Calculated properties

With HSEsol, we obtain for ordered Cd0.25Zn0.75Te (P-43m, no. 215) a magnetization M of 0.00 μB/atom.
With r²SCAN+rVV10, we obtain for Y2Mg2Si2Te (R3m) a magnetization M of 0.00 μB/atom.
Calculations on SrZnSi (I41md) with r²SCAN yield a magnetization M of 0.00 μB/atom.
With r²SCAN, we obtain for KScTe2 (I4_1/amd, no. 141) a magnetization M of 0.00 μB/atom.
Calculations on Th2Ge2SiTe (Cmm2, no. 35) with r²SCAN yield a magnetization M of 0.00 μB/atom.
Calculations on brannerite-type MgV2O6 with r²SCAN+rVV10 yield a magnetization M of 0.00 μB/atom.
With r²SCAN, we obtain for Zr2Fe3Co (R-3m) a magnetization M of 1.17 μB/atom.
With r²SCAN+U, we obtain for GaVO4 (C222_1, no. 20) a magnetization M of 0.00 μB/atom.
Calculations on ordered Cd0.5Zn0.5F2 (I4_1/a, no. 88) with r²SCAN yield a magnetization M of 0.00 μB/atom.
With HSEsol, we obtain for TlSbO3 (R3m, no. 160) a magnetization M of 0.00 μB/atom.
With OFR2, we obtain for CuZnTi4N3 (P3m1) a magnetization M of 0.00 μB/atom.
Calculations on Co3CuGa4 (Im-3m, no. 229) with r²SCAN+rVV10 yield a magnetization M of 0.29 μB/atom.
With r²SCAN+rVV10, we obtain for NaCaSbTe3 (Cm, no. 8) a magnetization M of 0.00 μB/atom.
With HSE06, we obtain for wolframite-type GaTaO4 (P2/c) a magnetization M of 0.00 μB/atom.
Calculations on Mn3FeCo4Sb2 (R-3m, no. 166) with r²SCAN yield a magnetization M of 1.50 μB/atom.
With r²SCAN, we obtain for PtIn3 (Cmcm, no. 63) a magnetization M of 0.00 μB/atom.
Calculations on ordered BeTe0.5Se0.5 (Pna2_1, no. 33) with r²SCAN yield a magnetization M of 0.00 μB/atom.
Calculations on La3Bi5O8I4Cl4 (Cmm2, no. 35) with r²SCAN+rVV10 yield a magnetization M of 0.00 μB/atom.
Calculations on Ti(CN2)2 (Pn-3m, no. 224) with r²SCAN yield a magnetization M of 0.00 μB/atom.
With r²SCAN+rVV10, we obtain for Ta5Bi2Te2 (P4/mmm, no. 123) a magnetization M of 0.00 μB/atom.
With r²SCAN, we obtain for Cu3AuAl4O8 (R-3m, no. 166) a magnetization M of 0.00 μB/atom.
With r²SCAN, we obtain for CsHfON (I2_12_12_1, no. 24) a magnetization M of 0.00 μB/atom.
Calculations on Ca2SnSe3 (C2/c, no. 15) with r²SCAN yield a magnetization M of 0.00 μB/atom.
Calculations on NaSr3SnSe3 (I-43m) with r²SCAN yield a magnetization M of 0.00 μB/atom.
Calculations on Hf2CuAu3 (P4/nmm, no. 129) with r²SCAN (remark: the magnetic order is undecided) yield a magnetization M of 0.06 μB/atom.
Calculations on RhCuAl2 (P4/mmm) with r²SCAN yield a magnetization M of 0.00 μB/atom.
With r²SCAN, we obtain for Cs2RbTeF (Imma, no. 74) a magnetization M of 0.00 μB/atom.
Calculations on Ti2CuHg2 (I4/mmm, no. 139) with r²SCAN+rVV10 yield a magnetization M of 0.48 μB/atom.
Calculations on Na19Ag4CuGe8Se28 (P1, no. 1) with HSEsol yield a magnetization M of 0.00 μB/atom.
With r²SCAN, we obtain for Cs2Mg2PtTiSb2O12 (P2, no. 3) a magnetization M of 0.00 μB/atom.
Calculations on Sc2MnAl3 (P6_3/mmc, no. 194) with r²SCAN yield a magnetization M of 0.56 μB/atom.
Calculations on (H3O)CdCl2F (P-3m1, no. 164) with r²SCAN+rVV10 yield a magnetization M of 0.00 μB/atom.